DFT results

- Sc4S2TeSeCl4 in Cm, no. 8: PET-OMat-S+D3(BJ) (machine-learned potential) bulk modulus 26 GPa
- Sn-Zn compound SnZn3 in Pm-3m, no. 221: PBEsol bulk modulus 68 GPa
- Zn3GeO4 in P1, no. 1: SevenNet-0 (machine-learned potential) bulk modulus 64 GPa
- RuO4 in I-42m: rev-vdW-DF2 bulk modulus 12 GPa
- Ni4IrPdGe2 (nickel iridium palladium germanide) in P-4m2, no. 115: SevenNet-l3i5 (machine-learned potential) bulk modulus 178 GPa
- TiRh2Al in Fm-3m, on the lattice of TiCo2Al: PBEsol bulk modulus 392 GPa
- In2PAs in P3m1: r2SCAN bulk modulus 62 GPa
- Sc4AuAg2In in R-3m: PET-OMAD-S (machine-learned potential) bulk modulus 88 GPa
- Cr-Rh-Pd compound CrRhPd6 in P4/mmm, no. 123: PBEsol (remark: doubtful) bulk modulus 205 GPa
- Ba2ZnSeO6 in Fm-3m, no. 225: MACE-MPA-0 (machine-learned potential) bulk modulus 106 GPa
- TiNi4Si5 in P4/mmm: PET-OMat-S (machine-learned potential) bulk modulus 161 GPa
- SrTaNO2 in P4mm: PBEsol bulk modulus 155 GPa
- MnFe2PdPt2 in P4mm: MACE-MPA-0 (machine-learned potential) (remark: not the ground state) bulk modulus 180 GPa
- Zn-Mn-Pt compound Zn5MnPt6 in Immm, no. 71: PBEsol (remark: not the ground state) bulk modulus 203 GPa
- SrPbCl6 (strontium lead chloride) in R-3, no. 148: PBEsol bulk modulus 6 GPa
- V2MoZrN4 (vanadium molybdenum zirconium nitride) in P-6m2, no. 187: MACE-MPA-0 (machine-learned potential) bulk modulus 353 GPa
- V4W3 in I4/mmm: PET-OMat-S (machine-learned potential) bulk modulus 220 GPa
- Al3B2P3As2 in R3m: PET-MAD-S 1.6 (machine-learned potential) bulk modulus 95 GPa
- Ag3AsS4 in I-42m, no. 121: PET-OMAD-S (machine-learned potential) bulk modulus 62 GPa
- V-Cr-Cu compound V2CrCu in P4/mmm, no. 123: PET-OMat-S (machine-learned potential) bulk modulus 191 GPa
- Ni2AuAgPb4 in P2/m, on the lattice of Ni2AuAgSn4: PBEsol bulk modulus 135 GPa
- TaNbGe in P-62m: PET-OMat-S (machine-learned potential) bulk modulus 187 GPa
- KTlIn2Cl4 (potassium thallium indium chloride) in P2/m, no. 10: PET-OMat-S (machine-learned potential) bulk modulus 19 GPa
- FeB-type HfSi: r2SCAN bulk modulus 159 GPa
- PbTe (lead telluride) in P6_3/mmc, no. 194, initialized in the NiAs-type phase: PBEsol bulk modulus 43 GPa; vs experimental value: PbTe (Fm-3m): bulk modulus 39.8 GPa
- Ta-V-Cr-Rh compound Ta2V2CrRh in Cm, no. 8: PET-OMat-S (machine-learned potential) bulk modulus 208 GPa
- Sr-Pd-Sn compound SrPdSn3 in I4mm, no. 107: HSE12 bulk modulus 65 GPa
- Cd2CuHgTe4 (cadmium copper mercury telluride) in Pmm2, no. 25: MACE-MPA-0 (machine-learned potential) bulk modulus 38 GPa
- ordered Zr0.75Ti0.25Sb in P3m1, no. 156: SevenNet-l3i5 (machine-learned potential) bulk modulus 88 GPa
- CaLu2TiP4 (calcium lutetium titanium phosphide) in P2/m, no. 10: MACE-MPA-0 (machine-learned potential) bulk modulus 87 GPa
- Hf-Co-Ga compound Hf3Co2Ga3 in P-62m, no. 189: PET-OMat-S (machine-learned potential) bulk modulus 130 GPa
- Sc-Pt-Hg compound ScPt2Hg in P4/mmm, no. 123: PBEsol bulk modulus 172 GPa